Calculated properties

When the reaction O-H* + Hf(MeCp)2Me2 → O-Hf(MeCp)2Me* + CH4 (Hf(MeCp)2Me2 = dimethylbis(methylcyclopentadienyl)hafnium) at a full inhibitor layer of (dimethylamino)trimethylsilane (bound by SiMe3(NMe2) + H* → SiC3H9* + C2H7N; 2.8 per nm²) on amorphous SiO2 with 4.1 OH per nm² (1.45 nm² cell) is calculated with r2SCAN+rVV10 (remark: not checked against measurements; from a constrained structure, not a true saddle; one patch of a glass that a learned potential made; the slab has a lower form), the apparent barrier (transition state vs. separated reactants) is 1.72 eV, the surface reaction barrier starting from the adsorbed state is 2.35 eV and the increase in TS energy caused by the inhibitor, relative to the uninhibited surface, each at its best site is 2.24 eV.